DFT results

formula; space group; system; method; remark; result
HfZrV2Sn2; Cmcm; -; SevenNet-0 (machine-learned potential); doubtful: it relaxed to a cell whose proportions differ from the given one's by over 8%; "VRH shear modulus G 21.42 GPa; Hill-averaged Young's modulus 59.35 GPa; frequency of the highest optical mode at Γ in the computed cell 238.4 1/cm; HfVSn–ZrVSn mixing energy (I4/mmm endmembers as reference) 0.461 meV atom⁻¹; ν_VRH 0.386; longitudinal wave velocity of the polycrystalline aggregate 3.737 km s⁻¹"
Pt3Ni2Au; P4/mmm; -; DFT-r2SCAN; doubtful; ΔHf -0.07 eV/atom
orthorhombic Ba1 S3; Aea2, No. 41; -1.2% uniaxial strain along [010]; DFT-r2SCAN; -; "softest optical mode frequency at q = 0 (negative if unstable) 42.73 1/cm; average high-frequency dielectric constant 4.531; polarization-averaged long-wavelength refractive index 2.128"
orthorhombic Ca1 O2; Cmcm, No. 63; -; DFT-HSE06; -; calculated energy gap 4.51 eV
tetragonal Ag1 Al1 O4 Si1; I-4, No. 82; -; DFT-HSE06; -; calculated energy gap 4.06 eV
monoclinic Ag1 Au1 Sn4; P2/m, No. 10; -; PET-OMAD-S (machine-learned potential); -; volume per atom 24.8 Å³ per atom
rhombohedral Li3 Nb1 S3 Te1; R3m, No. 160; -2% biaxial strain in the (0001) plane; DFT-r2SCAN; -; volume per atom 29.0 Å³ per atom
orthorhombic Ca1 Pb2 Te3; Immm, No. 71; -; DFT-HSE06; -; calculated Eg^dir 1.870 eV